PBEsol on r²SCAN+rVV10 geometries predicts that rock-salt BaO with 2 Ca for Ba in 16 formula units (one quasi-random cell, stress-free, space group Fmmm, pseudocubic axes a ≤ b ≤ c) (remark: not checked against measurements; its symmetry isn't settled) has a mean Born dynamical charge of oxygen in the a direction of -2.72 e, a mean O BEC along b of -2.72 e and an average c-axis Born charge of oxygen of -2.72 e.